DFT results

B3As2Sb (I-4m2), +2.25% shear strain between [001] and [110] by r²SCAN (remark: without LO-TO splitting) → highest phonon wavenumber at q = 0 (without LO–TO splitting) 697 1/cm
Sr2GeI6 (R-3m) by PET-OMAD-S+D3(BJ) (machine-learned potential) (remark: without LO-TO splitting) → highest phonon wavenumber at q = 0 (without LO–TO splitting) 177 1/cm
BaGa2Te4 (barium gallium telluride) (P4/nbm) by GGA-PBEsol (remark: without LO-TO splitting) → highest phonon wavenumber at q = 0 (without LO–TO splitting) 229 1/cm
Y-Ru-Ir compound YRuIr (Imma) by HSE (remark: without LO-TO splitting) → highest phonon wavenumber at q = 0 (without LO–TO splitting) 231 1/cm
LaAs2O4Br (P4/mmm) by r²SCAN (remark: without LO-TO splitting) → highest phonon wavenumber at q = 0 (without LO–TO splitting) 532 1/cm
ZnSrAsI (R-3m) by HSE06+D3 (remark: without LO-TO splitting) → highest phonon wavenumber at q = 0 (without LO–TO splitting) 212 1/cm
HfZrMo2Si2 (hafnium zirconium molybdenum silicide) (I4mm) by GGA-PBEsol (remark: without LO-TO splitting) → highest phonon wavenumber at q = 0 (without LO–TO splitting) 361 1/cm
ZnBe2Se2Te (I-4m2) by r²SCAN (remark: without LO-TO splitting) → highest phonon wavenumber at q = 0 (without LO–TO splitting) 543 1/cm
MgHg3ZnTe5 (R3m), -1.2% uniaxial strain along [11-20] by MACE-MPA-0 (machine-learned potential) (remark: without LO-TO splitting) → highest phonon wavenumber at q = 0 (without LO–TO splitting) 246 1/cm
Eu-Mn-Bi compound EuMn2Bi2 (P-3m1) by r²SCAN (remark: not the ground state; without LO-TO splitting) → highest phonon wavenumber at q = 0 (without LO–TO splitting) 161 1/cm
SnBa4SiO8 (Pm) by r²SCAN (remark: without LO-TO splitting) → highest phonon wavenumber at q = 0 (without LO–TO splitting) 879 1/cm
K3F2Br (Immm), +4.5% uniaxial strain along [100] by SG4 (remark: without LO-TO splitting) → highest phonon wavenumber at q = 0 (without LO–TO splitting) 213 1/cm
Ta-W-Co compound Ta3W2Co (P4/mmm) by r²SCAN (remark: without LO-TO splitting) → highest phonon wavenumber at q = 0 (without LO–TO splitting) 222 1/cm
AlGa4N2As3 (R3m) by PET-OMat-S (machine-learned potential) (remark: without LO-TO splitting) → highest phonon wavenumber at q = 0 (without LO–TO splitting) 661 1/cm
KInSe (Cmcm) by GGA-PBEsol (remark: without LO-TO splitting) → highest phonon wavenumber at q = 0 (without LO–TO splitting) 166 1/cm
La-Co-Rh-Ni compound La2CoRh2Ni (C2/m), uniaxial strain ∥ [010]: +1.6% by MACE-MPA-0 (machine-learned potential) (remark: without LO-TO splitting) → highest phonon wavenumber at q = 0 (without LO–TO splitting) 205 1/cm
SrPbCu2As2 (strontium lead copper arsenide) (P-3m1), lattice parameters set to SrBaCu2As2 values by HSE (remark: without LO-TO splitting) → highest phonon wavenumber at q = 0 (without LO–TO splitting) 165 1/cm
AgLaSeS (P3m1) by r²SCAN (remark: without LO-TO splitting) → highest phonon wavenumber at q = 0 (without LO–TO splitting) 296 1/cm
Ti2CAs (R3m) by PET-MAD-S 1.6 (machine-learned potential) (remark: without LO-TO splitting) → highest phonon wavenumber at q = 0 (without LO–TO splitting) 574 1/cm
Ga5N4As (I-4m2) by PET-OMAD-S (machine-learned potential) (remark: without LO-TO splitting) → highest phonon wavenumber at q = 0 (without LO–TO splitting) 624 1/cm
titanium diarsenide (P6422) by HSE (remark: without LO-TO splitting) → highest phonon wavenumber at q = 0 (without LO–TO splitting) 253 1/cm
bismuth oxysulfide (P-3m1), (0001) in-plane biaxial strain of -2% by r²SCAN (remark: without LO-TO splitting) → highest phonon wavenumber at q = 0 (without LO–TO splitting) 388 1/cm
Ti3AlB (titanium aluminum boride) (Pm-3m) by HSE (remark: without LO-TO splitting) → highest phonon wavenumber at q = 0 (without LO–TO splitting) 739 1/cm
Pt-Cu compound Pt2Cu3 (R-3m), (0001) in-plane biaxial strain of +2.4% by MEAM (force field) (remark: without LO-TO splitting) → highest phonon wavenumber at q = 0 (without LO–TO splitting) 202 1/cm
stannous oxide (Pmn21), [100]–[001] shear strain: +3.6% by rev-vdW-DF2 (remark: doubtful: it relaxed to a cell whose proportions differ from the given one's by over 8%; without LO-TO splitting) → highest phonon wavenumber at q = 0 (without LO–TO splitting) 440 1/cm
MoLi3O3F3 (R3), (0001) in-plane biaxial strain of -1% by r²SCAN (remark: without LO-TO splitting) → highest phonon wavenumber at q = 0 (without LO–TO splitting) 943 1/cm
NbMo2Si6 (niobium molybdenum silicide) (C222), (001) in-plane biaxial strain of -2% by r²SCAN (remark: without LO-TO splitting) → highest phonon wavenumber at q = 0 (without LO–TO splitting) 426 1/cm
Co3NCl2I (Pm) by r²SCAN+rVV10 (remark: without LO-TO splitting) → highest phonon wavenumber at q = 0 (without LO–TO splitting) 672 1/cm
GaSn2SbS5 (R3m) by rVV10 (remark: without LO-TO splitting) → highest phonon wavenumber at q = 0 (without LO–TO splitting) 287 1/cm
SnMoS4 (Cm), on the lattice of SnMoSe4 by rVV10 (remark: without LO-TO splitting) → highest phonon wavenumber at q = 0 (without LO–TO splitting) 341 1/cm
LaCuSe2 (lanthanum copper selenide) (R-3m) by LDA (remark: without LO-TO splitting) → highest phonon wavenumber at q = 0 (without LO–TO splitting) 341 1/cm
YSc2InN4 (yttrium scandium indium nitride) (Pmmm) by GGA-PBEsol (remark: without LO-TO splitting) → highest phonon wavenumber at q = 0 (without LO–TO splitting) 606 1/cm